Formula & Symmetry & System & Theory & Mean density of states in a window of roughly ±0.2 eV centred on E$_{F}$ [states/eV per atom] & Mean Fermi velocity ⟨v$_{F}$⟩ [10⁵ m/s] \\
\hline
hexagonal AgIn & P-6m2, no. 187 & keeping the AgAl lattice & PBE & 0.204 & 12.09 \\